Crystal	Case	Functional	Remark	Ratio of its resistance to that of a Cu line with a 2 nm liner (10 nm wide trench)	Ratio of its resistance to that of a Cu line with a 2 nm liner (20 nm wide trench)	Ratio of its resistance to that of a Cu line with a 2 nm liner (50 nm wide trench)
polycrystalline bcc W interconnect line with no liner	aspect ratio 2, 295 K, diffuse walls, grain length = line width	r2SCAN + a Boltzmann-Landauer line model	not checked against measurements; some of the line model's inputs missed their lab checks; the comparison may favor copper	1.23	2.12	2.72